{"formula": "MeNH2 adsorbed on Si(100)-(2×1), with one OH and one H on each dimer, and every OH on the same side of the row", "case": "coverage 0.85 per nm², intact", "xc": "r²SCAN+rVV10", "deformation energy of the surface [eV]": 0.21, "deformation energy of the adsorbate [eV]": 0.01, "interaction energy of the deformed adsorbate and surface [eV]": -1.03, "nonlocal dispersion term of the adsorption energy [eV]": -0.16}
{"formula": "hafnium zirconium oxide (HfZrO₄)", "sg": "Pc", "case": "zirconium–oxygen divacancy (VZr–VO), ordered alloy, ground-state structure in each charge state", "xc": "hybrid DFT (HSE06)", "remark": "the supercell may bias an open shell's anisotropy; not checked against measurements", "transition level above the valence band top at a hydrostatic volume change of -1.5% (-3/-4) [eV]": 5.432, "transition level above the valence band top at a hydrostatic volume change of +1.5% (-3/-4) [eV]": 5.342, "transition level above the valence band top at -2% biaxial strain in the (001) plane (-3/-4) [eV]": 5.477, "transition level above the valence band top at +2% biaxial strain in the (001) plane (-3/-4) [eV]": 5.258, "transition level above the valence band top at -1% strain under uniaxial stress along [100] (-3/-4) [eV]": 5.384, "transition level above the valence band top at +1% strain under uniaxial stress along [100] (-3/-4) [eV]": 5.389}
{"formula": "amorphous 2:1:2 indium-gallium-zinc oxide", "case": "Zn atom (bonded to 4 O at 1.93 to 2.08 Å), quenched structure 4, no defects", "xc": "DFT (r2SCAN)", "remark": "such values missed their lab check; a learned potential made the glass; the sign means little, as η is near 1", "quadrupole coupling C_Q of ⁶⁷Zn [MHz]": 22.8, "field-gradient asymmetry η": 0.90}
{"formula": "the aqueous oxidation of the Si-Si bond of SiH(SiH3)2-SiH3 (a cluster model of silicon) by ClO⁻", "case": "3 further explicit waters, etchant at 1 mol/L, one-step oxidation", "xc": "LC-ωPBE-D3(BJ)/SMD//B3LYP-D4", "remark": "this method missed its lab check; the change with temperature is unreliable", "log10 of the Eyring rate per bond in s⁻¹ (80 °C, 1 mol/L of etchant)": 0.0}
{"formula": "(111) face of bare copper", "case": "ordered monolayer of the phosphonic acid C6H2F5O3P (R-PO(OH)2 → RPO3H* + ½ H2, R = pentafluorophenyl), packing density 3.04 molecules/nm², 1 per supercell", "xc": "rev-vdW-DF2", "remark": "this kind of calculation missed its lab check; such tilts were far too large", "tilt of the tails from the surface normal [degrees]": 45}
{"formula": "amorphous 4:2:3 indium-gallium-zinc oxide", "case": "O atom (bonded to 1 Ga and 2 Zn at 1.83 to 1.99 Å), quenched structure 2, no defects", "xc": "LAK on r²SCAN geometries", "remark": "such values missed their lab check; a learned potential made the glass", "quadrupole coupling C_Q of ¹⁷O [MHz]": 4.36}
{"formula": "clean (110) surface of GaAs", "xc": "HSE06 ΔSCF on r²SCAN+rVV10 geometries", "remark": "its calibration, in a metal, may not carry over", "core-level Ga 2p3/2 binding energy (interior line, about 4 Å deep, from the vacuum level, calibrated to one measured line) [eV]": 1121.84, "core-level As 3d5/2 binding energy (interior line, about 4 Å deep, from the vacuum level, calibrated to one measured line) [eV]": 45.74}
{"formula": "two-atom system of uncharged Ge and Bi in free space", "case": "lowest electronic state found, relative to the separated-atom limit", "xc": "scalar-relativistic ωB97M-V", "remark": "not checked against measurements; lacks spin-orbit coupling, which matters here", "interaction energy (1.8 Å apart) [eV]": 4.550, "interaction energy (2 Å apart) [eV]": 0.110, "interaction energy (2.2 Å apart) [eV]": -1.555}